Simulation summary

r2SCAN on r2SCAN+rVV10 geometries predicts that a free-standing (100) film of 6 cation layers cut from polar orthorhombic (Pca21) Hf0.5Zr0.5O2 (polar axis c, Hf and Zr in alternate planes, 1×2 cell, bare, doped with 1 Zn for Hf and 1 O vacancy per 51 Å² cell, dopants in the middle layers) (remark: not checked against measurements; the doped film is only metastable; includes a rearrangement of a face) has an incorporation energy of Zn from wurtzite ZnO, with monoclinic HfO₂ as by-product of 1.502 eV per Zn.